Simulation summary

PET-OMat-S (machine-learned potential) gives ZrCuNi3Ga [R3m] (remark: doubtful: the cell and its end members may not have kept one structure) an energy of mixing from ZrNi4Ga and ZrCu4Ga in the F-43m structure of -11.81 meV/atom.